Computed values

Crystal  Space group  Case  Method  Remark  Result
perovskite SrTiO3:Hf (1 Hf_Ti per 8 f.u.)  -  stress-free, space group R3, pseudocubic axes a ≤ b ≤ c  PBEsol on r²SCAN+rVV10 geometries  not checked against measurements  mean Born effective charge of Hf along a 6.51 e; mean Born effective charge of Hf along b 6.51 e; mean Born effective charge of Hf along c 6.51 e; mean Born effective charge of O along a -3.07 e; mean Born effective charge of O along b -3.07 e; mean Born effective charge of O along c -3.07 e
Cu2O(100) with bridging OH at an areal density of 5.6/nm², standing in for copper's native oxide  -  reaction Hf(NMe2)4 → Hf(NMe2)3* + NMe2* (Hf(NMe2)4 = tetrakis(dimethylamido)hafnium) at a full inhibitor layer of 3-hexyne (bound by hexyne + H* → C6H11*; 2.8 per nm²), lateral cell area: 1.43 nm²  r²SCAN+rVV10  not checked against measurements; a higher saddle may lie on the way; an unconfirmed saddle  transition-state energy (relative to the separated reactants) 1.57 eV; activation barrier (from the adsorbed state) 2.16 eV
CoSi2 (cobalt disilicide)  Fm-3m, #225  vacancy-mediated Si self-diffusion, matrix self-diffusion  r²SCAN  not checked against measurements; an upper bound; activation energies built on it missed their lab check  migration barrier (in all three dimensions) 1.93 eV
AlP (aluminum monophosphide)  F-43m, #216  Sn_P at the (111) intrinsic stacking fault, q = -1, with respect to the same defect in the bulk on the polar fault's low-energy side  r²SCAN (VASP)  not checked against measurements; uncertain by about 0.005 eV from the potential step across the fault  site energy (0.4 Å from the fault's middle towards the anion face, in hexagonal stacking) -0.016 eV; site energy (2.8 Å from the fault's middle towards the cation face, in hexagonal stacking) 0.031 eV; site energy (3.6 Å from the fault's middle towards the anion face, in cubic stacking) -0.017 eV; site energy (5.9 Å from the fault's middle towards the cation face, in cubic stacking) 0.067 eV; site energy (9.9 Å from the fault's middle towards the anion face, in cubic stacking) 0.000 eV
amorphous InGaZnO4  -  Zn atom (neighbours O at 1.89, 2.01 and 2.10 Å; H at 1.66 Å; nearest metal Ga at 3.02 Å; 1.66 Å from the defect) at an O vacancy holding one H (charge -1; as H on metal; the missing O was bonded to 1 Ga and 2 Zn; nearest metals Ga at 1.8 Å, Zn at 2.1 Å, In at 2.5 Å, Zn at 3.0 Å and Zn at 3.4 Å)  r²SCAN  not checked against measurements; a learned potential made the glass; metals trap two of the electrons, and in HSE06 such forms are almost never as stable as charge +1; includes a lasting rearrangement of the glass; without the cell's charged background, about 0.2 eV higher per unit of positive charge; with the core hole its sign may differ  initial-state Zn 1s binding-energy shift (relative to its element's mean in the defect-free film) 0.90 eV; initial-state Zn 1s binding-energy shift (relative to the same atom without the defect) 0.80 eV
diamond (carbon)  -  F substitutional, charge 0, spin 3/2, about C3v symmetry, nucleus: C with 3 C at 1.47 to 1.48 Å, with the most spin, mean of 3 alike  r²SCAN on HSE06 geometries  a state with opposed spins is lower; not HSE06's ground state  net spin on the atom (in its Voronoi cell) 0.706 electrons
ZrO2 (polar orthorhombic Pca2₁) doped with Ga on 6.25% of the cation sublattice and charge-balanced by vacancies on 1.56% of O sites  -  (001)-oriented film at +2% biaxial strain, single Zr30Ga2O63 special quasirandom structure  PBEsol  not checked against measurements  mean static permittivity (at fixed strain) 30.9; static permittivity normal to the film (at fixed strain) 35.2; mean optical permittivity 5.42; static permittivity along the long axis a (at fixed strain) 23.2; static permittivity along b (at fixed strain) 34.3; static permittivity along the polar axis c (at fixed strain) 35.2
aqueous [Hf(C6H4O2)(OH)2(H2O)2]  -  octahedral, singlet, ligand bound by 2 phenolic O; ligand, in any protonation state: catecholate  B3LYP-D4/C-PCM with 12 explicit outer waters  -  mean bond length from Hf to the ligand's phenolic O 2.111 Å; mean bond length from Hf to hydroxide 2.038 Å; mean bond length from Hf to water 2.234 Å; number of hydrogen bonds donated to the outer waters 4; number of hydrogen bonds accepted from the outer waters 6
CsCl-type RhTi  -  cell and coordinates from the r²SCAN meta-GGA  r²SCAN  the lattice has imaginary phonons at 295 K in one or more functionals  mean Fermi velocity 4.22 ×10⁵ m/s
uncovered (111) face of platinum  -  surface Pt atom (bonded to 9 Pt, and to Mo of the adsorbate; level with the adsorbate-free surface's top heavy atom) beside the adsorbed product of the step MoO2Cl2 → MoO2Cl* + Cl*, at a coverage of 0.94/nm²  PBEsol ΔSCF on r²SCAN+rVV10 geometries  its lab check passed, but had no case like this; the program warned about the relaxation's electronic state; the product may have lower forms  core-level Pt 4f7/2 binding energy (from the Fermi level, calibrated to one measured line) 70.70 eV; core-level Pt 4f7/2 binding-energy shift (relative to the substrate's own line) -0.36 eV
TiAl (titanium monoaluminide)  P4/mmm, #123  one H atom captured by the Al monovacancy, H coordinated by 4 Ti  r²SCAN+rVV10 on rescaled r²SCAN geometries  not checked against measurements; run without spin, though r2SCAN would give the crystal moments  binding energy of interstitial H to the vacancy (positive if they attract, without zero-point energy) 0.68 eV; binding energy of interstitial H to the vacancy (positive if they attract, with zero-point energy from r2SCAN) 0.68 eV
8-cation-layer unsupported (100) slab of anatase TiO2 (space group I41/amd)  -  4 adsorbed HCl per face in a 2×1 cell (72 Å²)  LDA on r²SCAN+rVV10 geometries  not checked against measurements; these methods wrongly put other TiO2 phases below rutile  energy relative to the bulk rutile (P42/mnm) phase and free HCl at 0 K -125.1 meV per cation; energy of the crystal that it was cut from relative to the bulk rutile (P42/mnm) phase -35.8 meV per cation
the reaction SiH2OC(CH3)(CHC(CH3)(O))* → acac* + SiH2* on Ir(211)  -  acac: acetylacetonate  optB88-vdW//rev-vdW-DF2  the same calculation in rev-vdW-DF2 missed its lab check; a pose with a barely broken bond is lower; the saddle has no imaginary mode on a rigid slab; the barrier may be too low, as DFT didn't follow the whole path  activation barrier from the adsorbed reactant 0.74 eV
silicon vacancy (V_Si) near the interface of SiO2 with (001)-oriented Si0.75Ge0.25 coherently strained to silicon  -  d_int = 0.6 Å in Si0.75Ge0.25 (interface #2), 1NN shell: 2 O, 2 Si  r²SCAN  one site in one model; includes a wider rearrangement of the stack; not converged with the cell's size; the same calculation in HSE06 missed its lab check  effective correlation energy U (charge 0) 1.54 eV; effective correlation energy U (charge -1) -0.81 eV
HNEtMe adsorbed on bare Rh(111)  -  1.01 intact molecules per nm²  vdW-DF2  -  shortest bond from adsorbate N to surface Rh 2.29 Å
Pca21-phase Hf0.5Zr0.5O2 doped with 6.25% La and 6.25% Ga (cation-site basis) and containing 3.12% compensating O vacancies (O-site basis)  -  cell relaxed to zero stress, single Hf14Zr14La2Ga2O62 SQS, lowest-energy polarization inversion path found with no imposed uniformity, 32 f.u.  LDA  not checked against measurements; the path passes a structure below both polar states  switching barrier 13.6 meV per formula unit
clean RuAl(110)  -  C atom (bonded to 2 O and C, and to Ru of the surface) of intact adsorbed acetic acid, at a coverage of 1.00/nm²  r²SCAN+rVV10  -  shortest bond length C-O 1.35 Å; longest bond length C-O 1.44 Å; bond length C-C 1.50 Å; bond length C-Ru (to the surface) 2.09 Å; height above the adsorbate-free surface's top heavy atom 2.0 Å
β-trisilicon tetranitride  -  P–P defect pair (P_Si–P_Si), charge -2, C1 symmetry, local vibrational mode: the 4th highest of 4 found about its light atoms, in a phonon gap  r²SCAN  further local modes may be missing  share of the mode's kinetic energy (on an N 1.70 Å from the defect's P, the higher in share of 2 such) 0.34; share of the mode's kinetic energy (on an N 1.70 Å from the defect's P, the lower in share of 2 such) 0.27; share of the mode's kinetic energy (on the defect's P) 0.11
Zr (zirconium)  P63/mmc, #194  interstitial Co diffusion  r²SCAN  -  magnetic moment of Co (in the lowest state) 0.0 μB; relaxation volume (in the lowest state) 12.6 Å³; shortest Co-Zr distance (in the lowest state) 2.39 Å
amorphous mixed oxide of indium, gallium and zinc in the atomic proportions 2:1:1  -  O atom (bonded to 2 In and 1 Zn at 1.97 to 2.12 Å), defect-free quenched configuration #1  LAK on r²SCAN geometries  such values missed their lab check; a learned potential made the glass  quadrupole coupling C_Q of ¹⁷O 5.49 MHz
a free-standing (111) film of 4 cation layers cut from cubic P-43m HfO2  -  bare, held to its symmetry  HSE06 on r²SCAN+rVV10 geometries  not checked against measurements; keeps its phase only while its symmetry is held  surface energy (mean of both faces) 1.1 J/m2; energy relative to the bulk monoclinic (P21/c) phase 572.6 meV per cation; magnitude of the difference between its faces' vacuum levels 0.04 eV
gallium zinc oxide (amorphous, 2 Ga per 1 Zn)  -  O atom (neighbours Ga at 1.85 Å (which has 5 O), Ga at 1.90 Å (4 O), Ga at 1.93 Å (3 O); 3.27 Å from the defect) at an O vacancy (charge +1; the missing O was bonded to 3 Ga; nearest metals Ga at 1.7 Å, Ga at 2.4 Å, Zn at 3.3 Å, Zn at 3.4 Å and Ga at 3.5 Å)  HSE06 on r²SCAN geometries  not checked against measurements; a learned potential made the glass; this form is never the stable one in HSE06  isotropic ¹⁷O hyperfine coupling -65.5 MHz; principal ¹⁷O hyperfine value (smallest in size) -54.8 MHz; principal ¹⁷O hyperfine value (middle in size) -54.9 MHz; principal ¹⁷O hyperfine value (largest in size) -86.7 MHz
hexagonal ZnO (P63mc) in which Ta substitutes for 2.08% of the Zn (dopant concentration 8.8×10²⁰ cm⁻³)  -  periodically repeated neutral impurity with 3m point symmetry, at the pure host's r2SCAN lattice constants, SOC not included  LAK on r²SCAN geometries  the same calculation in HSE06 missed its lab check  optical effective mass along c (undoped host with as many electrons in rigid bands) 0.427 m_e; optical effective mass perpendicular to c (undoped host with as many electrons in rigid bands) 0.443 m_e
a-In-Ga-O (In:Ga = 1:5) containing an O_i defect  -  at a site where it rests at charge 0 as a peroxide ion, with O bonded to Ga at 1.88 Å, In at 2.13 Å, and O bonded to Ga at 1.86 Å  r²SCAN  a learned potential made the glass; not checked against measurements, and a related check on crystals missed; the RPA puts such levels lower in energy; one site in one model; includes a lasting rearrangement of the glass  transition level below conduction band (0/-2) 1.18 eV